Calculated properties

HSE06 on r2SCAN geometries predicts that an O vacancy holding one H (charge 0; as H on metal; the missing O was bonded to 1 Ga and 3 Zn; nearest metals Zn at 1.5 Å, Ga at 2.0 Å, Zn at 2.5 Å, Ga at 3.1 Å and Zn at 3.1 Å) in amorphous InGaZnO_x (In/Ga/Zn molar ratio 1/3/6) (remark: not checked against measurements; a learned potential made the glass; this form is never the stable one in HSE06) has a standard deviation of the whole ESR pattern from In, Ga and H hyperfine splittings of 93.1 mT, a standard deviation of the whole ESR pattern from In, Ga and H hyperfine splittings (without the nucleus that adds most) of 14.5 mT and a participation ratio of the spin (as a share of a cell of about 150 atoms) of 0.039.

HSE06 on r2SCAN geometries predicts that an O vacancy with one H 2.5 Å away (charge 0; as H on metal; the missing O was bonded to 2 In and 2 Zn; the metals nearest to the vacant site are In at 2.3 Å, Zn at 2.4 Å, Zn at 2.4 Å, In at 2.8 Å and Zn at 2.9 Å) in amorphous-phase InGaZnO4 (remark: not checked against measurements; a learned potential made the glass; it may ionize in a larger cell; this form is never the stable one in HSE06) has a standard deviation of the whole ESR pattern from In, Ga and H hyperfine splittings of 614.9 mT, a standard deviation of the whole ESR pattern from In, Ga and H hyperfine splittings (without the nucleus that adds most) of 46.5 mT and a participation ratio of the spin (as a share of a cell of about 170 atoms) of 0.041.